DFT results

r2SCAN+rVV10 with HSE06 band edges gives Cmce Ga(001) on I4/mmm K2HgO2(001) (remark: this method failed a lab check: a barrier's change between two metals on one substrate) an n-type Schottky barrier of 0.757 eV and a p-type Schottky barrier of 2.53 eV. dielectric-dependent PBE0 predicts that a-Si₀.₇Hf₀.₃O₂ in contact with 4H-SiC (remark: a learned potential made the glass) has a theoretical gate dielectric bandgap of 8.45 eV. r2SCAN+rVV10 predicts that WSeS/PtSe₂ bilayer has an interface binding energy of 16.0 meV Å⁻², a d_int of 3.40 Å and an interface dipole of -0.00934 eV. r2SCAN+rVV10 with HSE06 band edges gives Rh(111) on K-ended KMgF3(001) (cubic perovskite structure) an n-type Schottky barrier of 5.53 eV. r2SCAN+rVV10 with HSE06 band edges predicts that an Au (111) coating on orthorhombic perovskite-type YAlO₃ (001) has an n-type Schottky barrier of 4.22 eV. r2SCAN+rVV10 predicts that tetragonal WB (001) covered by fcc Rh (111) has a work of separation of 5.47 J/m^2, a shortest film–substrate distance of 2.14 Å and a contact potential difference Φ(film) − Φ(substrate) of 0.638 eV. r2SCAN+rVV10 with HSE06 band edges predicts that Cmcm AgCuS(100) on Fd-3m Ge(111), fit 2 has an E_v(film) - E_v(substrate) of -0.898 eV and an E_c(film) - E_c(substrate) of -0.440 eV. r2SCAN+rVV10 predicts that tetragonal AgIn₅Se₈ (001) covered by α-Al (100), fit 2 (remark: this method failed a lab check: work of separation) has a work of separation of 0.605 J/m^2.